clean bixbyite In2O3(111) surface, Br atom (bonded to 2 In of the surface) of reacted HBr (split into Br (on In) and H (on O)), surface coverage 0.56 nm⁻² by r2SCAN ΔSCF on r2SCAN+rVV10 geometries (remark: its lab check passed, but had no case like this; other products may be lower) -> Br 3d5/2 core-level binding energy (CLBE, from the surface's pre-adsorption vacuum level, aligned to one measured peak) 74.03 eV